Crystal	Space group	Method	Result
TiSb2	I4/mcm	r2SCAN	elastic constant (C11) 203 GPa; elastic constant (C12) 39.4 GPa; elastic constant (C13) 57.6 GPa; elastic constant (C33) 141 GPa; elastic constant (C44) 44.3 GPa; elastic constant (C66) 65.6 GPa
Fe$_{2}$InSnO$_{6}$	P1, #1	r2SCAN+U	elastic constant (C11) 299 GPa; elastic constant (C12) 163 GPa; elastic constant (C13) 130 GPa; elastic constant (C22) 294 GPa; elastic constant (C23) 123 GPa; elastic constant (C33) 245 GPa
Y$_{4}$Ag$_{2}$GaAl	R$\bar{3}$m, #166	r2SCAN	colour CIELAB (L*) 74; colour CIELAB (a*) 3; colour CIELAB (b*) 0.00; colour CIELAB (C*) 3
Zr$_{3}$TiAs$_{2}$P$_{2}$	P3m1, #156	r2SCAN	mean interband ε2 from 800 to 2500 nm 35
TiTaO$_{4}$	P2$_{1}$/c, #14	r2SCAN+U	volume 11 Å³/atom
Cs$_{2}$Mg(SeO$_{4}$)$_{2}$·6H$_{2}$O	P2$_{1}$/c, #14	r2SCAN	quadrupole coupling size (Mg) 3.91 MHz; highest NQR line (Mg) 1.12 MHz; field gradient Vzz (Se) -1.38 ×10²¹ V/m²; field gradient's asymmetry (Se) 0.87
SnRuSbO$_{6}$	P4$_{2}$nm, #102	r2SCAN	electron density of states mass 0.34 m_e; effective density of conduction states at 300 K 4.9e+18 per cm³; distance to the next conduction band of its spin 0.33 eV; hole mass 3.7 m_e; hole density of states mass 6.3 m_e; effective density of valence states at 300 K 3.9e+20 per cm³
AcPdPt$_{2}$Ga$_{2}$	P$\bar{3}$m1, #164	r2SCAN	field gradient Vzz (Ga) 7.54 ×10²¹ V/m²; field gradient's asymmetry (Ga) 0.00; quadrupole coupling size (Ga) 31.2 MHz; highest NQR line (Ga) 15.6 MHz
Ni$_{14}$AlSb	P4/mmm, #123	r2SCAN	site moments (Al) -0.04 μB
Y$_{2}$Ir$_{9}$B$_{6}$	P6/mmm, #191	r2SCAN	absorption of a small sphere in water (400 to 700 nm) 12 μm²/μm³; absorption of a small sphere in water (700 to 1350 nm) 6.4 μm²/μm³
AgCd2InSe4	I-42m	r2SCAN+rVV10 shifted to the HSE06 gap	computed onset above band gap 0.09 eV; onset of direct absorption at 10 per μm 2.59 eV; direct absorption at 589 nm 6.9 per μm; efficiency of an ideal solar cell 0.5 μm thick by direct absorption 30.6 %
V$_{12}$NiGe$_{3}$	Pmmm, #47	r2SCAN	nearest neighbours (V–V) 2.21 Å; nearest neighbours (V–Ni) 2.60 Å; nearest neighbours (V–Ge) 2.61 Å
silver ditungstate (Ag$_{2}$W$_{2}$O$_{7}$)	P$\bar{1}$, #2	r2SCAN	mean Bader basin volume (Ag) 18.1 Å³; mean Bader basin volume (W) 9.3 Å³; mean Bader basin volume (O) 13.6 Å³
La$_{2}$AgO$_{4}$	I4/mmm, #139	r2SCAN	states at the Fermi level per eV per atom of its element (Ag 4d) 0.21; states at the Fermi level per eV per atom of its element (La 5d) 0.003; states at the Fermi level per eV per atom of its element (La 4f) 0.001; states at the Fermi level per eV per atom of its element (O 2p) 0.064
Ba$_{9}$Ca$_{3}$Mo$_{4}$N$_{16}$	P2$_{1}$, #4	r2SCAN	energy above hull 8 meV/atom; cohesive energy 5.00 eV/atom; density 5.15 g/cm³
C$_{4}$H$_{6}$CuN$_{8}$	P2$_{1}$/c, #14	r2SCAN+rVV10	hole mass (along b) 8.0 m_e; hole mass (along a) 18 m_e; hole mass (normal to the ab plane) 36 m_e